Simulation summary

Na₄UMo₄O₁₆ [I4₁/a] | r2SCAN+U | n-type DOS effective mass: 14 m₀ | N_C (300 K): 1.4e+21 cm^-3 | E(next same-spin CB) − E(lowest CB): 0.00 eV | energy separation to the opposite-spin conduction band minimum: 0.69 eV | m_h* (DOS): 14 m₀ | N_v at 300 K: 1.3e+21 cm^-3